{"compound": "CH3C(CH2)CH3(a) → CH3C(CH2)CH2(a) + H(a) on the Ru(0001) facet", "method": "rev-vdW-DF2", "C–H distance in the transition state, breaking bond [Å]": 1.52, "transition-state imaginary-mode wavenumber with immobile slab atoms, sign dropped [cm-1]": 956, "Q_ads^TS (Bader, net) [e]": -0.35, "ZPE(TS) − ZPE(reactant state) [eV]": -0.14}
{"compound": "Mo(CH2CHCH2)(a) → Mo(CH2CCH2)(a) + H(a) on the Mo(111) facet", "method": "rev-vdW-DF2", "C–H distance in the transition state, breaking bond [Å]": 1.85, "transition-state imaginary-mode wavenumber with immobile slab atoms, sign dropped [cm-1]": 334, "Q_ads^TS (Bader, net) [e]": -0.90, "ZPE(TS) − ZPE(reactant state) [eV]": -0.15}
{"compound": "cyclo[CH2CH2CH2CHCHCH]* → chd* + H* on Rh(211)", "system": "chd: 1,3-cyclohexadiene", "method": "rev-vdW-DF2", "C–H distance in the transition state, breaking bond [Å]": 1.46, "transition-state imaginary-mode wavenumber with immobile slab atoms, sign dropped [cm-1]": 725, "Q_ads^TS (Bader, net) [e]": -0.02, "ZPE(TS) − ZPE(reactant state) [eV]": -0.14}